First-principles data

Si(111) with hydrogen termination, reaction Cl(g) + H* → HCl(g) (abstraction by a radical) at a surface Si atom, 1.15 nm² cell by r²SCAN+rVV10 (remark: not checked against measurements; other bonds change too; the surface has already gained unpaired spins) → E_ads before reaction (negative = bound) -1.57 eV
the reactant complex of the gas-phase abstraction Nb(N(CH3)2)5 + H → Nb(CH3NCH2)(N(CH3)2)4 + H2, doublet by ωB97X-D3(BJ) → C-H bond length (bond that breaks during the reaction) 1.10 Å, MBO(C–H) for the bond broken during the reaction 0.95, H–H distance (bond formed in the reaction) 2.16 Å, H–H Mayer bond order (bond formed in the reaction) 0.00